DFT results

Calculations on the reaction Ru(CH2CHCHCH2)(PhEt)* → Ru(CH2CHCHCH)(PhEt)* + H* on Ru(0001) precovered with 7.5 H per nm² (1.59 nm² cell, PhEt: ethylbenzene) with rev-vdW-DF2 (remark: this method missed its lab check on clean surfaces' barriers; the barrier may be far too high, as the path may not begin at the reactant's lowest pose) yield a forward barrier Ea,fwd, referenced to the adsorbed reactant of 0.80 eV, a saddle-point energy with respect to the gaseous reactant of -2.34 eV and an ETS(covered) − ETS(clean), both relative to the gas phase of 0.56 eV.

With RPBE//rev-vdW-DF2, we obtain for scission of surface-bound SiI(CH₃)₃ into surface-bound SiI(CH₃)₂ and CH₃ on Mo(110) (remark: the path may rise further; only an estimate, as no saddle converged; further bonds break past the saddle; the top lies below the separated reactants or products) a forward barrier Ea,fwd, referenced to the adsorbed reactant of 0.68 eV and a saddle-point energy with respect to the gaseous reactant of 0.56 eV.

With r2SCAN+rVV10//rev-vdW-DF2, we obtain for H₂O(ads) → OH(ads) + H(ads) on the Rh(111) surface (remark: the same calculation in rev-vdW-DF2 missed its lab check; the slab's lower magnetic state isn't used) a forward barrier Ea,fwd, referenced to the adsorbed reactant of 0.97 eV and a saddle-point energy with respect to the gaseous reactant of 0.32 eV.